First-principles data

| Formula | Space group | System | Theory | Remark | Result |
|---|---|---|---|---|---|
| cubic Rh | Fm-3m | Rh-site La at the (111) ISF | RPBE on r2SCAN geometries | not checked against measurements | segregation energy (on the site nearest the fault plane, negative if bound) -0.214 eV |
| hexagonal SiC | P6<sub>3</sub>mc | Sb_Si at the (4,1) SF on (0001), 4H polytype, Zhdanov notation read towards the Si face, charge state +1 | PBEsol on rescaled r2SCAN geometries (VASP) | not checked against measurements; uncertain by about 0.005 eV from the potential step across the fault | segregation energy (on the site nearest the fault plane, negative if bound, from the bulk's hexagonal site, from the side of the polar fault on which the guest's energy is lower) 0.116 eV; segregation energy (on the lowest site near the fault, negative if bound, from the bulk's hexagonal site, from the side of the polar fault on which the guest's energy is lower) 0.021 eV |
| cubic Ru | Fm-3m | substitutional Co solute on the Ru site at a coherent (111) twin boundary | RPBE on r2SCAN geometries | not checked against measurements; this method finds another magnetic state | segregation energy (on the site nearest the fault plane, negative if bound) 0.017 eV; segregation energy (on the lowest site near the fault, negative if bound) -0.027 eV |